Crystal  System  Method  Remark  Result
fluorinated monoclinic HfO2(-111), with 18.3 F per nm²  surface Hf atom (bonded to 3 O and 4 F, and to F of the adsorbate; 2.2 Å below the adsorbate-free surface's top heavy atom) beside intact adsorbed MoF6, coverage 0.76 per nm²  r2SCAN ΔSCF on r2SCAN+rVV10 geometries  its lab check passed, but had no case like this; the surface is metastable, as it has a lower form; its calibration, in a metal, may not carry over; a bond of the surface opens; less sure for a transition metal in a compound  Hf 4f7/2 core-level binding energy (CLBE, from the surface's pre-adsorption vacuum level, aligned to one measured peak) 24.90 eV
bare Si0.5Ge0.5(100), with buckled dimers (p(2×2))  N atom (bonded to 2 H and N, and to Si of the surface) of intact adsorbed N2H4, coverage 0.82 per nm²  PBEsol ΔSCF on r2SCAN+rVV10 geometries  not checked against measurements; one random arrangement of the alloy  BE(N 1s) − BE(N 1s, N bonded to 2 H and N in N2H4 gas) 0.85 eV